Cu2MgSnSTe3 (space group Cm)
functional: r2SCAN meta-GGA
density: 5.201 g/cm³
mean distance to the nearest neighbour: 2.457 Å
lattice constant a: 8.551 Å
lattice constant b: 8.561 Å
lattice constant c: 7.319 Å
β of the conventional cell: 125.3 °

Ni3AuCu2In2 (space group Amm2)
functional: r2SCAN meta-GGA
density: 10.81 g/cm³
mean distance to the nearest neighbour: 2.590 Å
lattice constant a: 4.348 Å
lattice constant b: 5.551 Å
lattice constant c: 9.291 Å
mean distance from the In site to its 12 nearest neighbours: 2.731 Å

orthorhombic TiWCo5IrAl4 (space group Pmmm)
functional: DFT (PBEsol)
density: 9.178 g/cm³
mean distance to the nearest neighbour: 2.476 Å
lattice constant a: 2.875 Å
lattice constant b: 4.230 Å
lattice constant c: 12.30 Å
mean distance from the Ir site to its 14 nearest neighbours: 2.741 Å

trigonal MgGeZn4O6 (space group P3)
functional: DFT (PBEsol)
density: 5.011 g/cm³
mean distance to the nearest neighbour: 1.973 Å
lattice constant a: 5.670 Å
lattice constant c: 5.409 Å
mean distance from the Ge site to its 4 nearest neighbours: 2.054 Å

tetragonal Li5PO (space group P4/mmm)
functional: HSE06 hybrid DFT
density: 1.772 g/cm³
mean distance to the nearest neighbour: 2.258 Å
lattice constant a: 3.704 Å
lattice constant c: 5.578 Å
mean distance from the O site to its 8 nearest neighbours: 2.163 Å

tetragonal ZrIrCuAl (space group P4/nmm)
functional: r2SCAN meta-GGA
density: 9.949 g/cm³
mean distance to the nearest neighbour: 2.622 Å

monoclinic NbMoTi4Si2C8 (space group Pm)
functional: r2SCAN meta-GGA
density: 4.433 g/cm³
mean distance to the nearest neighbour: 1.961 Å
lattice constant a: 5.790 Å
lattice constant b: 3.259 Å
lattice constant c: 10.57 Å
β of the conventional cell: 91.42 °

rhombohedral Ar (space group R-3m), under 2 GPa pressure
functional: HSE06+D3
density: 2.150 g/cm³
mean distance to the nearest neighbour: 3.520 Å
shortest distance from Ar to another atom: 3.520 Å
measured: Ar (solid, Fm-3m) at ambient pressure: density = 1.636 g/cm³

tetragonal ZnSeO4 (space group I4_1/a), under uniaxial strain of -0.75% in the [100] direction
functional: r²SCAN+D3(BJ)
density: 5.018 g/cm³
mean distance to the nearest neighbour: 1.717 Å
shortest distance from Zn to its first shell of neighbours: 1.999 Å
longest distance from Zn to its first shell of neighbours: 2.001 Å

triclinic BiSbS4 (space group P1), ordered P1 structure with 60% unlike-atom pairs
functional: r²SCAN+D3(BJ)
density: 5.321 g/cm³
mean distance to the nearest neighbour: 2.379 Å
lattice constant a: 7.937 Å
lattice constant b: 8.047 Å
lattice constant c: 9.522 Å

hexagonal NbRe3S4Se4 (space group P-6m2)
functional: r²SCAN+D3(BJ)
density: 7.741 g/cm³
mean distance to the nearest neighbour: 2.456 Å
lattice constant a: 3.344 Å
lattice constant c: 24.27 Å
mean distance from the Re site to its 6 nearest neighbours: 2.432 Å

tetragonal Na2AgBiS4 (space group I-4)
functional: HSE06 hybrid DFT
density: 3.636 g/cm³
mean distance to the nearest neighbour: 2.548 Å
lattice constant a: 6.337 Å
mean distance from the Bi site to its 4 nearest neighbours: 2.448 Å

monoclinic NiNa2CuO4 (space group P2/m)
functional: r2SCAN meta-GGA
density: 4.821 g/cm³
mean distance to the nearest neighbour: 2.038 Å
lattice constant a: 5.001 Å
lattice constant b: 2.964 Å
lattice constant c: 5.399 Å
β of the conventional cell: 91.66 °

Ga4N2PSb (space group R3m)
functional: r²SCAN+rVV10
density: 5.556 g/cm³
mean distance to the nearest neighbour: 2.137 Å
lattice constant a: 3.283 Å
lattice constant c: 44.16 Å
mean distance from the Ga site to its first shell of neighbours: 2.064 Å

trigonal Ta2SnS4Te2 (space group P3m1)
functional: r²SCAN+D3(BJ)
density: 6.985 g/cm³
mean distance to the nearest neighbour: 2.737 Å
lattice constant a: 3.336 Å
lattice constant c: 21.32 Å
mean distance from the Sn site to its 6 nearest neighbours: 3.278 Å

tetragonal Hf4ZrMn5 (space group P4/mmm)
functional: r2SCAN meta-GGA
density: 9.936 g/cm³
mean distance to the nearest neighbour: 2.849 Å
lattice constant a: 3.316 Å
lattice constant c: 16.41 Å
mean distance from the Mn site to its first shell of neighbours: 2.972 Å

triclinic UNi2P2O10 (space group P-1)
functional: DFT (PBEsol)
density: 5.240 g/cm³
mean distance to the nearest neighbour: 1.683 Å
lattice constant a: 5.096 Å
lattice constant b: 5.572 Å
lattice constant c: 7.362 Å
mean distance from the Ni site to its 4 nearest neighbours: 2.035 Å

orthorhombic AgCNO (space group Pnnm)
functional: r2SCAN meta-GGA
density: 4.229 g/cm³
mean distance to the nearest neighbour: 1.434 Å
lattice constant a: 6.496 Å
lattice constant b: 11.15 Å
lattice constant c: 3.250 Å
mean distance from the O site to its first shell of neighbours: 1.228 Å

triclinic C6H4F4Br2Bi2 (space group P-1)
functional: HSE06+D3
density: 3.584 g/cm³
mean distance to the nearest neighbour: 1.385 Å
lattice constant a: 6.260 Å
lattice constant b: 7.009 Å
lattice constant c: 9.068 Å
mean distance from the Bi site to its 2 nearest neighbours: 2.151 Å

cubic YWF6 (space group Fm-3m), (001) plane strained biaxially by +1%
functional: r2SCAN meta-GGA
density: 4.207 g/cm³
mean distance to the nearest neighbour: 2.067 Å
shortest distance from Y to its first shell of neighbours: 2.171 Å
longest distance from Y to its first shell of neighbours: 2.197 Å
strain normal to the (001) plane: -0.173 %

orthorhombic GaBSb2 (space group Aem2)
functional: r²SCAN+rVV10
density: 6.300 g/cm³
mean distance to the nearest neighbour: 2.368 Å
lattice constant a: 9.843 Å
lattice constant b: 5.384 Å
lattice constant c: 6.447 Å
mean distance from the Sb site to its first shell of neighbours: 2.291 Å

cubic Ni (space group Fm-3m), (110) plane strained biaxially by +1%
functional: DFT (PBEsol)
density: 9.279 g/cm³
mean distance to the nearest neighbour: 2.431 Å
shortest distance from Ni to its first shell of neighbours: 2.431 Å
longest distance from Ni to its first shell of neighbours: 2.472 Å
strain normal to the (110) plane: -0.682 %
measured: unstrained Ni (Fm-3m): density = 8.91 g/cm³ (300 K, bulk)

tetragonal La2Ni4AlSi3 (space group P-4m2)
functional: r2SCAN meta-GGA
density: 6.338 g/cm³
mean distance to the nearest neighbour: 2.536 Å
lattice constant a: 4.088 Å
lattice constant c: 9.780 Å
mean distance from the Al site to its 4 nearest neighbours: 2.419 Å

monoclinic Y2Ag6Al (space group C2/m)
functional: r2SCAN meta-GGA
density: 7.780 g/cm³
mean distance to the nearest neighbour: 2.747 Å
lattice constant a: 9.862 Å
lattice constant b: 5.855 Å
lattice constant c: 6.455 Å
β of the conventional cell: 102.6 °